DFT results

Within RPBE ΔSCF on r2SCAN+rVV10 geometries, a surface Ta atom (bonded to 5 N and H; 0.7 Å below the adsorbate-free surface's top heavy atom) beside intact adsorbed Sn(NMe2)4 on distorted cubic TaN(100) without adsorbates (adsorption density 0.65 nm⁻²) (remark: its lab check passed, but had no case like this; the thin slab distorts; the surface is metastable, as it has a lower form; the slab is probably too thin, so it may be 0.4 eV off; at best metastable, as a reacted form is lower) is found to have a Ta 4f7/2 chemical shift referenced to the substrate's own Ta 4f7/2 line of -0.28 eV.

A Ta atom (in C12H29N3Ta; bonded to 3 N, and to 2 O of the surface) of the adsorbed product of the step O-H* + Ta(NtBu)(NEt2)3 → O-Ta(NtBu)(NEt2)2* + HNEt2 on hydroxylated monoclinic HfO<sub>2</sub>(-111) surface (2.3 terminal OH/nm², 2.3 bridging OH/nm²) (adsorption density 0.76 nm⁻²) was studied in HSE06 ΔSCF on r2SCAN+rVV10 geometries (remark: not checked against measurements; the product may have lower forms; less sure for a transition metal in a compound), where its core-level Ta 4f7/2 binding-energy shift (relative to Ta bonded to 4 N in gaseous Ta(NtBu)(NEt2)3) equals 1.29 eV.

Within PBEsol ΔSCF on r2SCAN+rVV10 geometries, a surface Ta atom (bonded to 6 O, and to O of the adsorbate; 3.7 Å below the adsorbate-free surface's top heavy atom) beside the adsorbed product of the step O-Hf(C5H5)(NMe2)2* + H2O → O-Hf(C5H5)(NMe2)(OH)* + HNMe2 (earlier: HfCp(NMe2)3 binds at O-H and loses NMe2 as HNMe2) on a-Ta<sub>2</sub>O<sub>5</sub> (4.7 OH/nm²) (adsorption density 0.79 nm⁻²) (remark: its lab check passed, but had no case like this; one small patch, and a learned potential made the glass; the surface is metastable, as it has a lower form; the product may have lower forms; less sure for a transition metal in a compound) is found to have a Ta 4f7/2 chemical shift referenced to the substrate's own Ta 4f7/2 line of -0.09 eV.

Within HSE06 ΔSCF on r2SCAN+rVV10 geometries, a Ta atom (bonded to 5 F, and to O of the surface) of intact adsorbed TaF5 on (2×1)-reconstructed Si(100) surface with one Si–OH and one Si–H per dimer, all Si–OH on the same side of the row (adsorption density 0.85 nm⁻²) (remark: not checked against measurements; the surface is metastable, as it has a lower form; less sure, as electrons probably drifted into a level that the hole pulls down; less sure for a transition metal in a compound) is found to have a ΔBE(Ta 4f7/2) vs. gas-phase TaF<sub>5</sub> (reference Ta bonded to 5 F) of -3.62 eV.

Within PBEsol ΔSCF on r2SCAN+rVV10 geometries, a Ta atom (in Cl4Ta; bonded to 4 Cl, and to 2 O of the surface) of reacted TaCl5 (split into Cl4Ta (on In and O) and Cl (on In)) on bare bixbyite In2O3(111) (coverage 0.56 per nm²) (remark: not checked against measurements; other products may be lower; less sure for a transition metal in a compound) is found to have a ΔBE(Ta 4f7/2) vs. gas-phase TaCl<sub>5</sub> (reference Ta bonded to 5 Cl) of -2.37 eV.

Within r2SCAN ΔSCF on r2SCAN+rVV10 geometries, a Ta atom (bonded to 4 N, and to O of the surface) of intact adsorbed Ta(NtBu)(NEt2)3 on bare α-Al<sub>2</sub>O<sub>3</sub> (0001) substrate (adsorption density 0.73 nm⁻²) (remark: not checked against measurements; partly dissociated, with a bond stretched by over 18%; less sure for a transition metal in a compound) is found to have a core-level Ta 4f7/2 binding-energy shift (relative to Ta bonded to 4 N in gaseous Ta(NtBu)(NEt2)3) of 1.20 eV, an initial-state part of the Ta 4f7/2 shift (relative to Ta bonded to 4 N in gaseous Ta(NtBu)(NEt2)3) of 1.97 eV and a final-state (screening) part of the Ta 4f7/2 shift (relative to Ta bonded to 4 N in gaseous Ta(NtBu)(NEt2)3) of -0.77 eV.

A Ta atom (bonded to 5 Cl, and to O of the surface) of intact adsorbed TaCl5 on bare anatase TiO2(101) (coverage 0.86 per nm²) was studied in r2SCAN ΔSCF on r2SCAN+rVV10 geometries (remark: not checked against measurements; less sure for a transition metal in a compound), where its ΔBE(Ta 4f7/2) vs. gas-phase TaCl<sub>5</sub> (reference Ta bonded to 5 Cl) equals -1.60 eV, its Ta 4f7/2 binding-energy shift excluding final-state relaxation, relative to Ta coordinated to 5 Cl in gaseous TaCl<sub>5</sub> equals -0.29 eV and its Ta 4f7/2 core-level shift minus its initial-state part, relative to Ta bonded to 5 Cl in gas-phase TaCl<sub>5</sub> equals -1.31 eV.